Relaxed structures from a DFT study of a neutral Al atom on Si's site in clean Si(001)-2×1, strained by +1.5% in its plane

They can include metastable forms and reference structures, such as a clean host or a free molecule. Learned potentials proposed many of the starting structures, and made any amorphous part.

A slab (AlH32Si223, net moment 1 μB), relaxed in r2SCAN+rVV10 with the first 64 atoms held:
256
Lattice="15.6054 0 0 0 15.6054 0 0 0 32.5" pbc="T T F"
H 1.144 1.951 6
H 2.758 1.951 6
H 5.045 1.951 6
H 6.659 1.951 6
H 8.946 1.951 6
H 10.56 1.951 6
H 12.848 1.951 6
H 14.462 1.951 6
H 1.144 5.852 6
H 2.758 5.852 6
H 5.045 5.852 6
H 6.659 5.852 6
H 8.946 5.852 6
H 10.56 5.852 6
H 12.848 5.852 6
H 14.462 5.852 6
H 1.144 9.753 6
H 2.758 9.753 6
H 5.045 9.753 6
H 6.659 9.753 6
H 8.946 9.753 6
H 10.56 9.753 6
H 12.848 9.753 6
H 14.462 9.753 6
H 1.144 13.655 6
H 2.758 13.655 6
H 5.045 13.655 6
H 6.659 13.655 6
H 8.946 13.655 6
H 10.56 13.655 6
H 12.848 13.655 6
H 14.462 13.655 6
Si 0 1.951 6.955
Si 3.901 1.951 6.955
Si 7.803 1.951 6.955
Si 11.704 1.951 6.955
Si 0 5.852 6.955
Si 3.901 5.852 6.955
Si 7.803 5.852 6.955
Si 11.704 5.852 6.955
Si 0 9.753 6.955
Si 3.901 9.753 6.955
Si 7.803 9.753 6.955
Si 11.704 9.753 6.955
Si 0 13.655 6.955
Si 3.901 13.655 6.955
Si 7.803 13.655 6.955
Si 11.704 13.655 6.955
Si 0 0 8.3
Si 3.901 0 8.3
Si 7.803 0 8.3
Si 11.704 0 8.3
Si 0 3.901 8.3
Si 3.901 3.901 8.3
Si 7.803 3.901 8.3
Si 11.704 3.901 8.3
Si 0 7.803 8.3
Si 3.901 7.803 8.3
Si 7.803 7.803 8.3
Si 11.704 7.803 8.3
Si 0 11.704 8.3
Si 3.901 11.704 8.3
Si 7.803 11.704 8.3
Si 11.704 11.704 8.3
Si 5.853 0 9.647
Si 9.753 0 9.64
Si 1.95 3.901 9.639
Si 5.852 3.902 9.648
Si 9.753 3.902 9.64
Si 13.655 3.901 9.646
Si 1.95 7.803 9.639
Si 5.852 7.802 9.648
Si 9.754 7.802 9.64
Si 13.655 7.803 9.646
Si 1.949 11.707 9.637
Si 5.852 11.704 9.647
Si 9.752 11.704 9.64
Si 13.656 11.707 9.644
Si 1.95 15.603 9.637
Si 13.656 15.603 9.644
Si 1.948 1.946 10.975
Si 13.658 1.946 10.987
Si 5.853 1.95 10.995
Si 9.752 1.95 10.981
Si 1.951 5.853 10.981
Si 5.854 5.852 10.995
Si 9.752 5.852 10.982
Si 13.654 5.852 10.993
Si 1.947 9.757 10.974
Si 5.853 9.753 10.994
Si 9.752 9.754 10.98
Si 13.658 9.758 10.987
Si 1.951 13.655 10.981
Si 5.853 13.655 10.994
Si 9.752 13.655 10.98
Si 13.653 13.655 10.994
Si 0.008 1.949 12.329
Si 3.888 1.946 12.322
Si 11.703 1.945 12.321
Si 7.811 1.956 12.336
Si 0.007 5.852 12.331
Si 3.894 5.852 12.331
Si 7.812 5.852 12.335
Si 11.697 5.852 12.33
Si 7.811 9.747 12.335
Si 0.007 9.753 12.328
Si 3.888 9.759 12.321
Si 11.702 9.76 12.32
Si 0.007 13.655 12.331
Si 3.894 13.654 12.332
Si 7.811 13.655 12.334
Si 11.694 13.654 12.332
Si 0.007 0 13.676
Si 3.886 0 13.673
Si 7.81 0.002 13.677
Si 11.685 0.001 13.674
Si 0.016 3.899 13.674
Si 3.89 3.891 13.664
Si 7.82 3.904 13.684
Si 11.7 3.89 13.663
Si 0.008 7.804 13.675
Si 3.884 7.814 13.662
Si 7.813 7.799 13.685
Si 11.692 7.815 13.661
Si 0.015 11.704 13.674
Si 3.894 11.703 13.675
Si 7.818 11.701 13.675
Si 11.693 11.704 13.675
Si 1.947 0 15.044
Si 5.846 0.004 14.996
Si 9.747 0.004 15.05
Si 13.645 0.001 14.992
Si 1.956 3.902 15.042
Si 5.843 3.908 14.985
Si 9.776 3.908 15.037
Si 13.659 3.902 14.989
Si 1.949 7.8 15.039
Si 5.834 7.799 14.986
Si 9.769 7.796 15.037
Si 13.646 7.802 14.99
Si 1.955 11.702 15.043
Si 5.858 11.699 14.996
Si 9.755 11.699 15.049
Si 13.658 11.703 14.991
Si 5.852 1.959 16.325
Si 13.65 1.953 16.324
Si 5.813 5.853 16.304
Si 13.671 5.852 16.327
Si 5.858 9.747 16.329
Si 13.652 9.754 16.325
Si 5.851 13.654 16.324
Si 13.652 13.655 16.324
Si 1.952 1.951 16.398
Si 9.744 1.959 16.402
Si 1.946 5.852 16.402
Si 9.805 5.852 16.38
Si 1.954 9.749 16.395
Si 9.747 9.745 16.403
Si 1.951 13.653 16.398
Si 9.748 13.654 16.401
Si 7.756 1.936 17.722
Si 3.942 1.954 17.706
Si 11.736 1.955 17.706
Si 15.564 1.95 17.7
Si 3.931 5.852 17.69
Al 7.778 5.857 17.729
Si 11.763 5.852 17.69
Si 15.573 5.855 17.7
Si 3.943 9.747 17.704
Si 15.567 9.745 17.699
Si 7.764 9.765 17.729
Si 11.738 9.753 17.706
Si 3.941 13.651 17.707
Si 7.759 13.653 17.713
Si 11.739 13.653 17.707
Si 15.564 13.652 17.703
Si 3.978 -0.001 19.044
Si 11.779 0.002 19.045
Si 15.573 -0.001 19.045
Si 3.934 3.906 19.048
Si 15.527 3.903 19.039
Si 3.989 7.797 19.046
Si 11.786 7.801 19.045
Si 3.93 11.697 19.048
Si 15.528 11.694 19.037
Si 7.754 15.596 19.048
Si 7.699 3.84 19.094
Si 11.729 3.906 19.053
Si 15.578 7.8 19.053
Si 7.765 7.864 19.112
Si 7.714 11.715 19.052
Si 11.734 11.705 19.056
Si 1.981 -0.001 20.268
Si 9.773 0.016 20.263
Si 1.918 3.901 20.265
Si 9.709 3.907 20.28
Si 1.991 7.804 20.269
Si 9.798 7.846 20.287
Si 1.916 11.698 20.267
Si 9.714 11.714 20.279
Si 5.808 3.883 20.531
Si 13.629 3.907 20.498
Si 5.87 7.825 20.535
Si 13.683 7.8 20.509
Si 5.812 11.693 20.517
Si 13.633 11.686 20.5
Si 5.868 15.603 20.519
Si 13.68 15.603 20.501
Si 9.751 1.95 21.6
Si 1.949 1.951 21.582
Si 1.949 5.851 21.581
Si 9.752 5.874 21.579
Si 1.951 9.752 21.589
Si 9.777 9.787 21.623
Si 1.944 13.651 21.576
Si 9.731 13.687 21.582
Si 5.804 1.945 21.919
Si 13.69 1.955 21.882
Si 13.661 5.849 21.901
Si 5.838 5.853 21.904
Si 13.668 9.745 21.909
Si 5.82 9.754 21.931
Si 5.816 13.644 21.902
Si 13.688 13.641 21.874
Si 3.755 1.832 23.148
Si 11.636 1.911 23.102
Si 0.129 2.056 23.126
Si 7.882 2.063 23.112
Si 0.121 5.748 23.12
Si 7.911 5.763 23.115
Si 3.773 5.947 23.128
Si 11.59 5.953 23.117
Si 7.907 9.833 23.127
Si 0.125 9.853 23.128
Si 0.123 13.542 23.12
Si 7.879 13.522 23.116
Si 11.618 13.639 23.063
Si 3.755 13.743 23.131
Si 11.625 9.618 23.171
Si 3.764 9.653 23.155
Si 2.888 3.896 23.86
Si 10.692 3.924 23.853
Si 0.994 7.798 23.858
Si 8.804 7.796 23.863
Si 10.705 11.626 23.869
Si 2.872 11.696 23.874
Si 0.984 15.599 23.854
Si 8.623 15.591 23.877
Si 10.914 15.573 24.2
Si 0.661 3.904 24.544
Si 8.464 3.907 24.514
Si 3.215 7.79 24.549
Si 8.461 11.683 24.533
Si 11.039 7.773 24.565
Si 0.644 11.702 24.554
Si 3.202 15.587 24.553

A slab (AlH32Si223, net moment 1 μB), relaxed in r2SCAN+rVV10 with the first 64 atoms held:
256
Lattice="15.6054 0 0 0 15.6054 0 0 0 32.5" pbc="T T F"
H 1.144 1.951 6
H 2.758 1.951 6
H 5.045 1.951 6
H 6.659 1.951 6
H 8.946 1.951 6
H 10.56 1.951 6
H 12.848 1.951 6
H 14.462 1.951 6
H 1.144 5.852 6
H 2.758 5.852 6
H 5.045 5.852 6
H 6.659 5.852 6
H 8.946 5.852 6
H 10.56 5.852 6
H 12.848 5.852 6
H 14.462 5.852 6
H 1.144 9.753 6
H 2.758 9.753 6
H 5.045 9.753 6
H 6.659 9.753 6
H 8.946 9.753 6
H 10.56 9.753 6
H 12.848 9.753 6
H 14.462 9.753 6
H 1.144 13.655 6
H 2.758 13.655 6
H 5.045 13.655 6
H 6.659 13.655 6
H 8.946 13.655 6
H 10.56 13.655 6
H 12.848 13.655 6
H 14.462 13.655 6
Si 0 1.951 6.955
Si 3.901 1.951 6.955
Si 7.803 1.951 6.955
Si 11.704 1.951 6.955
Si 0 5.852 6.955
Si 3.901 5.852 6.955
Si 7.803 5.852 6.955
Si 11.704 5.852 6.955
Si 0 9.753 6.955
Si 3.901 9.753 6.955
Si 7.803 9.753 6.955
Si 11.704 9.753 6.955
Si 0 13.655 6.955
Si 3.901 13.655 6.955
Si 7.803 13.655 6.955
Si 11.704 13.655 6.955
Si 0 0 8.3
Si 3.901 0 8.3
Si 7.803 0 8.3
Si 11.704 0 8.3
Si 0 3.901 8.3
Si 3.901 3.901 8.3
Si 7.803 3.901 8.3
Si 11.704 3.901 8.3
Si 0 7.803 8.3
Si 3.901 7.803 8.3
Si 7.803 7.803 8.3
Si 11.704 7.803 8.3
Si 0 11.704 8.3
Si 3.901 11.704 8.3
Si 7.803 11.704 8.3
Si 11.704 11.704 8.3
Si 5.852 0 9.647
Si 9.753 0 9.64
Si 1.951 3.901 9.639
Si 5.852 3.902 9.647
Si 9.754 3.902 9.64
Si 13.655 3.901 9.646
Si 1.95 7.803 9.639
Si 5.852 7.802 9.648
Si 9.753 7.802 9.64
Si 13.655 7.803 9.646
Si 1.95 11.706 9.637
Si 5.853 11.704 9.647
Si 9.753 11.704 9.64
Si 13.656 11.707 9.644
Si 1.949 15.602 9.636
Si 13.656 15.603 9.644
Si 1.947 1.946 10.973
Si 13.658 1.947 10.987
Si 5.853 1.95 10.994
Si 9.753 1.95 10.98
Si 1.951 5.852 10.98
Si 5.853 5.852 10.995
Si 9.753 5.852 10.982
Si 13.654 5.852 10.993
Si 1.948 9.757 10.975
Si 5.853 9.754 10.995
Si 9.752 9.754 10.981
Si 13.658 9.758 10.987
Si 1.95 13.654 10.981
Si 5.853 13.655 10.994
Si 9.752 13.655 10.981
Si 13.654 13.655 10.994
Si 3.886 1.944 12.32
Si 11.703 1.945 12.321
Si 0.008 1.951 12.328
Si 7.812 1.956 12.335
Si 0.008 5.852 12.33
Si 3.893 5.852 12.331
Si 7.811 5.851 12.335
Si 11.697 5.853 12.33
Si 7.811 9.748 12.336
Si 0.007 9.755 12.328
Si 3.888 9.758 12.323
Si 11.702 9.76 12.321
Si 0.007 13.655 12.331
Si 3.894 13.656 12.332
Si 7.811 13.654 12.334
Si 11.694 13.656 12.332
Si 0.015 0.001 13.673
Si 3.894 0.001 13.675
Si 7.818 0.002 13.675
Si 11.694 0.002 13.675
Si 0.009 3.901 13.675
Si 3.88 3.889 13.66
Si 7.812 3.904 13.685
Si 11.692 3.89 13.661
Si 0.015 7.805 13.674
Si 3.892 7.813 13.665
Si 7.82 7.798 13.684
Si 11.699 7.815 13.663
Si 0.007 11.704 13.676
Si 3.886 11.705 13.673
Si 7.81 11.701 13.677
Si 11.685 11.704 13.674
Si 1.955 0.004 15.044
Si 5.858 0.003 14.996
Si 9.756 0.005 15.05
Si 13.659 0.002 14.991
Si 1.948 3.907 15.042
Si 5.828 3.902 14.98
Si 9.769 3.909 15.036
Si 13.648 3.904 14.988
Si 1.956 7.804 15.04
Si 5.846 7.794 14.988
Si 9.776 7.797 15.037
Si 13.658 7.803 14.99
Si 1.947 11.706 15.044
Si 5.846 11.698 14.996
Si 13.646 11.703 14.992
Si 9.747 11.699 15.05
Si 5.855 1.957 16.325
Si 13.654 1.954 16.322
Si 5.809 5.842 16.301
Si 13.669 5.852 16.329
Si 5.854 9.745 16.326
Si 13.649 9.752 16.327
Si 5.853 13.653 16.325
Si 13.654 13.655 16.323
Si 1.952 1.956 16.398
Si 9.749 1.96 16.402
Si 1.944 5.858 16.403
Si 9.804 5.851 16.38
Si 9.744 9.745 16.403
Si 1.951 9.754 16.397
Si 1.951 13.658 16.399
Si 9.751 13.655 16.401
Si 7.762 1.938 17.723
Si 3.943 1.958 17.705
Si 11.741 1.954 17.704
Si 15.565 1.96 17.702
Si 3.93 5.862 17.691
Al 7.773 5.854 17.723
Si 11.76 5.856 17.692
Si 15.57 5.861 17.702
Si 3.941 9.75 17.704
Si 11.734 9.749 17.708
Si 7.758 9.767 17.724
Si 15.564 9.757 17.701
Si 3.942 13.658 17.706
Si 7.762 13.653 17.714
Si 11.743 13.656 17.705
Si 15.565 13.659 17.706
Si 3.93 0.007 19.047
Si 11.741 0.003 19.048
Si 15.524 0.01 19.043
Si 3.982 3.916 19.04
Si 11.784 3.904 19.047
Si 15.577 3.912 19.047
Si 15.52 7.811 19.048
Si 3.978 11.703 19.041
Si 11.784 11.705 19.047
Si 15.574 11.705 19.048
Si 7.716 15.596 19.047
Si 7.759 3.835 19.107
Si 3.935 7.805 19.057
Si 11.723 7.797 19.057
Si 7.692 7.857 19.092
Si 7.763 11.711 19.054
Si 1.916 0.006 20.269
Si 1.987 3.907 20.267
Si 9.79 3.875 20.287
Si 1.915 7.811 20.27
Si 9.7 7.809 20.278
Si 1.983 11.705 20.269
Si 9.784 11.677 20.271
Si 9.722 15.587 20.264
Si 5.817 0.008 20.514
Si 13.628 0.011 20.51
Si 5.863 3.901 20.526
Si 13.686 3.919 20.503
Si 5.812 7.837 20.542
Si 13.619 7.815 20.511
Si 5.868 11.7 20.513
Si 13.684 11.705 20.506
Si 9.776 1.9 21.615
Si 1.95 1.957 21.583
Si 9.743 5.839 21.583
Si 1.947 5.858 21.582
Si 9.77 9.739 21.61
Si 1.95 9.759 21.591
Si 9.765 13.638 21.572
Si 1.943 13.658 21.577
Si 5.79 1.962 21.907
Si 13.681 1.973 21.895
Si 5.838 5.866 21.909
Si 13.659 5.867 21.901
Si 5.824 9.773 21.939
Si 13.658 9.763 21.911
Si 5.807 13.656 21.891
Si 13.671 13.658 21.887
Si 0.128 1.859 23.124
Si 7.87 1.97 23.089
Si 11.642 2.118 23.147
Si 3.77 5.767 23.128
Si 11.584 5.797 23.11
Si 0.118 5.965 23.124
Si 7.904 5.999 23.136
Si 0.119 9.659 23.128
Si 7.913 9.665 23.133
Si 11.601 9.888 23.147
Si 3.754 13.562 23.134
Si 11.606 13.571 23.095
Si 7.884 13.699 23.081
Si 0.119 13.76 23.116
Si 3.753 2.063 23.153
Si 3.763 9.883 23.155
Si 2.876 0.009 23.866
Si 10.893 0.052 23.882
Si 0.994 3.915 23.858
Si 8.816 3.98 23.86
Si 2.891 7.821 23.862
Si 10.704 7.843 23.862
Si 0.988 11.712 23.862
Si 8.825 11.695 23.859
Si 8.596 0.036 24.204
Si 0.648 0.002 24.538
Si 11.048 3.958 24.541
Si 0.665 7.811 24.541
Si 11.05 11.746 24.548
Si 3.216 3.924 24.552
Si 8.474 7.832 24.562
Si 3.206 11.726 24.567

A slab (AlH32Si223), relaxed in r2SCAN+rVV10 with the first 64 atoms held:
256
Lattice="15.6054 0 0 0 15.6054 0 0 0 32.5" pbc="T T F"
H 1.144 1.951 6
H 2.758 1.951 6
H 5.045 1.951 6
H 6.659 1.951 6
H 8.946 1.951 6
H 10.56 1.951 6
H 12.848 1.951 6
H 14.462 1.951 6
H 1.144 5.852 6
H 2.758 5.852 6
H 5.045 5.852 6
H 6.659 5.852 6
H 8.946 5.852 6
H 10.56 5.852 6
H 12.848 5.852 6
H 14.462 5.852 6
H 1.144 9.753 6
H 2.758 9.753 6
H 5.045 9.753 6
H 6.659 9.753 6
H 8.946 9.753 6
H 10.56 9.753 6
H 12.848 9.753 6
H 14.462 9.753 6
H 1.144 13.655 6
H 2.758 13.655 6
H 5.045 13.655 6
H 6.659 13.655 6
H 8.946 13.655 6
H 10.56 13.655 6
H 12.848 13.655 6
H 14.462 13.655 6
Si 0 1.951 6.955
Si 3.901 1.951 6.955
Si 7.803 1.951 6.955
Si 11.704 1.951 6.955
Si 0 5.852 6.955
Si 3.901 5.852 6.955
Si 7.803 5.852 6.955
Si 11.704 5.852 6.955
Si 0 9.753 6.955
Si 3.901 9.753 6.955
Si 7.803 9.753 6.955
Si 11.704 9.753 6.955
Si 0 13.655 6.955
Si 3.901 13.655 6.955
Si 7.803 13.655 6.955
Si 11.704 13.655 6.955
Si 0 0 8.3
Si 3.901 0 8.3
Si 7.803 0 8.3
Si 11.704 0 8.3
Si 0 3.901 8.3
Si 3.901 3.901 8.3
Si 7.803 3.901 8.3
Si 11.704 3.901 8.3
Si 0 7.803 8.3
Si 3.901 7.803 8.3
Si 7.803 7.803 8.3
Si 11.704 7.803 8.3
Si 0 11.704 8.3
Si 3.901 11.704 8.3
Si 7.803 11.704 8.3
Si 11.704 11.704 8.3
Si 1.951 0 9.64
Si 5.851 0.001 9.648
Si 9.754 -0.001 9.64
Si 13.655 0 9.647
Si 1.951 3.903 9.64
Si 5.845 3.899 9.64
Si 9.76 3.897 9.633
Si 13.654 3.903 9.647
Si 1.951 7.803 9.641
Si 9.752 7.802 9.646
Si 13.654 7.803 9.648
Si 1.951 11.703 9.64
Si 5.845 11.709 9.64
Si 9.759 11.707 9.634
Si 13.654 11.702 9.648
Si 5.853 7.803 9.652
Si 1.952 1.952 10.981
Si 5.854 1.952 10.994
Si 9.753 1.95 10.981
Si 13.655 1.951 10.994
Si 5.856 5.839 10.988
Si 9.749 5.837 10.974
Si 1.954 5.853 10.984
Si 13.652 5.852 10.998
Si 1.953 9.754 10.984
Si 5.856 9.769 10.986
Si 9.749 9.766 10.976
Si 13.651 9.752 10.998
Si 1.952 13.654 10.98
Si 5.854 13.655 10.994
Si 9.753 13.654 10.981
Si 13.655 13.654 10.994
Si 7.812 1.937 12.336
Si 0.009 1.951 12.331
Si 3.895 1.953 12.331
Si 11.697 1.952 12.331
Si 7.81 5.801 12.307
Si 0.008 5.854 12.331
Si 3.899 5.857 12.332
Si 11.691 5.857 12.333
Si 11.69 9.749 12.334
Si 0.007 9.751 12.331
Si 3.898 9.751 12.332
Si 7.807 9.804 12.307
Si 0.009 13.654 12.331
Si 3.895 13.655 12.331
Si 7.811 13.668 12.337
Si 11.696 13.653 12.332
Si 0.01 0 13.675
Si 3.887 0.001 13.674
Si 7.813 0 13.676
Si 11.689 0 13.674
Si 0.018 3.902 13.675
Si 3.896 3.905 13.675
Si 7.821 3.885 13.661
Si 11.696 3.904 13.675
Si 0.009 7.802 13.679
Si 3.865 7.804 13.689
Al 7.819 7.802 13.684
Si 11.705 7.802 13.693
Si 0.017 11.703 13.675
Si 3.896 11.703 13.675
Si 7.821 11.72 13.662
Si 11.695 11.702 13.675
Si 1.948 0.001 15.045
Si 5.848 0.001 14.993
Si 9.751 0 15.047
Si 13.65 0 14.992
Si 1.957 3.902 15.045
Si 5.863 3.906 14.99
Si 9.757 3.906 15.044
Si 13.661 3.902 14.991
Si 1.933 7.804 15.044
Si 5.789 7.804 15.019
Si 13.662 7.803 14.99
Si 1.957 11.704 15.044
Si 5.862 11.701 14.99
Si 9.756 11.698 15.044
Si 13.661 11.704 14.991
Si 9.805 7.802 15.082
Si 5.853 1.955 16.321
Si 13.657 1.951 16.323
Si 5.84 5.855 16.331
Si 13.657 5.852 16.326
Si 5.839 9.752 16.331
Si 13.658 9.754 16.326
Si 5.853 13.652 16.321
Si 13.657 13.654 16.324
Si 1.953 1.952 16.4
Si 9.758 1.954 16.397
Si 1.953 5.852 16.402
Si 9.778 5.853 16.412
Si 1.953 9.754 16.402
Si 9.778 9.752 16.412
Si 1.953 13.655 16.4
Si 9.758 13.651 16.397
Si 3.944 1.952 17.706
Si 7.765 1.953 17.702
Si 11.748 1.951 17.707
Si 15.567 1.95 17.705
Si 3.938 5.84 17.717
Si 11.755 5.837 17.72
Si 7.768 5.857 17.694
Si 15.569 5.851 17.706
Si 3.938 9.766 17.717
Si 7.767 9.75 17.694
Si 11.755 9.767 17.72
Si 15.568 9.756 17.706
Si 3.943 13.654 17.706
Si 7.766 13.654 17.702
Si 11.747 13.654 17.707
Si 15.567 13.657 17.705
Si 3.989 0.001 19.045
Si 7.773 0.001 19.046
Si 11.793 0 19.046
Si 7.722 3.906 19.039
Si 15.522 3.9 19.048
Si 3.991 7.803 19.043
Si 7.775 7.803 19.043
Si 11.795 7.803 19.045
Si 15.576 7.803 19.05
Si 7.722 11.7 19.039
Si 15.522 11.707 19.048
Si 15.575 0.001 19.052
Si 3.931 3.895 19.061
Si 11.748 3.893 19.063
Si 3.931 11.711 19.06
Si 11.749 11.712 19.063
Si 1.988 0.001 20.265
Si 9.791 0.001 20.262
Si 1.913 3.897 20.271
Si 9.721 3.901 20.262
Si 1.99 7.803 20.262
Si 9.792 7.803 20.259
Si 1.913 11.71 20.271
Si 9.721 11.704 20.262
Si 5.886 0.001 20.51
Si 13.688 0.001 20.516
Si 5.828 3.902 20.51
Si 13.632 3.896 20.522
Si 5.888 7.803 20.508
Si 13.688 7.803 20.514
Si 5.827 11.705 20.511
Si 13.633 11.71 20.523
Si 1.951 1.947 21.584
Si 9.755 1.951 21.577
Si 1.954 5.852 21.578
Si 9.757 5.852 21.574
Si 1.954 9.755 21.577
Si 9.758 9.752 21.575
Si 1.951 13.659 21.583
Si 9.756 13.654 21.575
Si 13.66 1.948 21.913
Si 5.858 1.952 21.902
Si 5.858 5.854 21.901
Si 13.658 5.852 21.907
Si 5.857 9.753 21.901
Si 13.66 9.754 21.906
Si 5.858 13.655 21.902
Si 13.661 13.659 21.913
Si 11.584 1.85 23.119
Si 3.787 1.851 23.117
Si 0.124 2.049 23.128
Si 7.927 2.055 23.119
Si 0.125 5.752 23.121
Si 7.929 5.752 23.115
Si 3.787 5.954 23.116
Si 11.584 5.956 23.117
Si 3.786 9.652 23.115
Si 11.586 9.65 23.118
Si 0.126 9.854 23.12
Si 7.928 9.857 23.116
Si 0.125 13.557 23.129
Si 7.927 13.556 23.117
Si 3.787 13.755 23.117
Si 11.585 13.756 23.118
Si 8.803 0.003 23.845
Si 2.909 3.903 23.846
Si 10.706 3.903 23.845
Si 1.006 7.803 23.848
Si 8.807 7.805 23.844
Si 2.909 11.704 23.847
Si 10.708 11.702 23.845
Si 1.006 0.001 23.856
Si 3.236 0.001 24.526
Si 11.028 0 24.526
Si 0.683 3.903 24.53
Si 8.48 3.905 24.53
Si 3.233 7.803 24.527
Si 11.033 7.803 24.531
Si 0.683 11.703 24.529
Si 8.481 11.706 24.526
